Calculated properties

Formula  Symmetry  Case  experimental value  Method  Remark  Result
Pb2SSe  Pmmm  neutral vacancy on the selenium sublattice (V_Se), +0.75% equibiaxial strain in (100) ∥ cubic {110}, supercell size: 32 atoms, pure elemental reservoirs  -  DFT-PBE  -  E_form 2.02 eV
rhombohedral bismuth  -  (11-20) slab, 11.5 Å thick layer  Bi (phase not stated): mean surface energy 0.5 J/m² (513 K)  DFT-PBE  -  E_surf 0.35 J/m^2
NbW2Mo2C5  P3m1  iron substitutional on tungsten (Fe_W) (site 2 of 2), sublattice concentration 1/8  -  r²SCAN+rVV10  doubtful: it includes the strain energy of another functional's geometry  substitutional energy 2.14 eV
indium antimonide  -  (110) surface slab, about 9 Å thick, with arsenic in place of the outermost antimony  -  DFT-PBE  -  electron affinity 4.16 eV
TaMo2  Cmcm  -  -  DFT-PBEsol  -  bulk modulus K 260 GPa
B2 SiRu  -  (110) slab, 6.2 Å thick layer  -  PET-OMat-S (machine-learned potential)  -  E_surf 1.60 J/m^2
InLiO  P4/mmm  (110) slab, 4.1 Å thick layer  -  MACE-MPA-0 (machine-learned potential)  -  E_surf 0.67 J/m^2
gallium selenide  P-6m2  atomically thin sheet, 3 layers thick  -  SevenNet-l3i5+D3(BJ) (machine-learned potential)  -  cleavage energy 0.32 J/m^2
KNaH2SeS  Pm  -  -  DFT-r2SCAN  -  average electron effective mass 0.38 m0
SnSi2GeO8  P-1  -  -  DFT-PBE  -  average electron effective mass 0.30 m0
TaWN2  P-6m2  (11-20) slab, 5.8 Å thick layer  -  DFT-PBE  -  density of electronic states g(E) within roughly 0.2 eV on either side of the Fermi level 0.603 states/eV per atom
Co4Al3Fe  Im-3m  neutral aluminum-on-cobalt antisite (Al_Co), relative to the pure elements, supercell of 32 atoms  -  MACE-MPA-0 (machine-learned potential)  -  E_form 1.07 eV
GeSb2S2Te2  R3m  Sn substituting for Ge, 1 in 4  -  rev-vdW-DF2  -  lattice constant a 4.122 Å; lattice parameter c 39.01 Å; average bond length at the dopant site (6 nearest neighbors) 3.008 Å; relative variation of the volume per atom 1.494 %
TaWO4  P-421m  -  -  SevenNet-l3i5 (machine-learned potential)  doubtful: it relaxed to a cell whose proportions differ from the given one's by over 8%  volume 12.6 Å³ per atom
SnGe2Si7C2  Cm  -  -  DFT-PBEsol  -  volume 17.5 Å³ per atom
Ge4Si  C2/m  neutral Ge vacancy (site 1 of 4), 30-atom cell  -  PBE0  doubtful  net spin magnetization integrated over the cell 0.500 μB; largest single-site spin moment (m_max) 0.140 μB
SnSiO4  Cmmm  -  -  HSEsol  -  calculated Eg 3.96 eV
C15 ZrV2  -  neutral vacancy on the zirconium sublattice (v_Zr), 24-site supercell, μ_Zr at the Zr-rich limit  -  PET-OMAD-S (machine-learned potential)  -  E_form 3.39 eV
alpha-molybdenum disilicide  -  neutral vacancy on the silicon sublattice (V_Si), 27-site supercell, μ_Mo at the Mo-rich limit  -  DFT (LDA)  doubtful: it includes the strain energy of another functional's geometry  E_form 2.55 eV
Ga2SeS  -  atomically thin sheet  -  DFT-PBE  doubtful  ionisation energy 6.18 eV
LiHg3  P63/mmc  magnesium substitutional on lithium (Mg_Li), 25% Mg-doped, under +1.2% (0001) epitaxial strain  -  PBE+rVV10L  doubtful  density of electronic states g(E) within roughly 0.4 eV on either side of the Fermi level 0.270 states/eV per atom
Hf3ZrSe8  P2/m  bismuth substitutional on hafnium (Bi_Hf) (site 2 of 2), sublattice concentration 1/6  -  PBE+D3(BJ)  -  lattice constant a 6.013 Å; unit-cell parameter b 7.539 Å; lattice parameter c 6.538 Å; average bond length at the dopant site (6 nearest neighbors) 2.882 Å; relative variation of the volume per atom 1.820 %
Pt5InP  P4/mmm  silver substitutional on indium (Ag_In), sublattice concentration 1/4  -  DFT-PBEsol  -  substitutional energy 1.64 eV
MgZnAl4Se8  F-43m  -  -  DFT-PBEsol  -  polycrystalline longitudinal elastic wave velocity vl 4.952 km s⁻¹; shear sound speed (polycrystalline) 2.606 km s⁻¹; Debye temperature from elastic constants 311.8 K
cubic silver(I) oxide  Pn-3m  (111) slab, 8.1 Å thick layer  -  SevenNet-l3i5 (machine-learned potential)  -  E_surf 0.44 J/m^2
HfWN2  P-6  -  -  DFT-r2SCAN  -  formation energy from the elements -1.20 eV/atom
MgHg2S2Se  P3m1  (11-20) slab, 4.3 Å thick layer  -  DFT-PBE  -  ionisation energy 5.93 eV
SiGe2  P3m1  neutral vacancy on the germanium sublattice (V_Ge) (site 2 of 8), 36 atoms/cell  -  DFT-r2SCAN  -  average outward relaxation of the first-neighbor shell around the defect -0.239 Å; maximum host-atom displacement Δr_max 0.295 Å
Pb3SnI8  -  atomically thin sheet  -  DFT-PBEsol  -  electron affinity 3.87 eV
Al4As3P  P-43m  -  -  DFT (LDA)  -  formation energy from the elements -0.50 eV/atom
TaGe2  P6222  -  a = 4.948 Å (CrSi2 type), density 11.392 g/cm³ (CrSi2 type, X-ray density)  DFT-r2SCAN  -  lattice constant a 4.972 Å; lattice parameter c 6.742 Å; volumetric mass density 11.26 g/cm^3; mean NN distance 2.660 Å; Ta–neighbour distance averaged over the 10 closest atoms 2.792 Å
TaZrN  P4/nmm  (100) surface, 6.2 Å film  -  DFT-PBE  -  electron work function 3.29 eV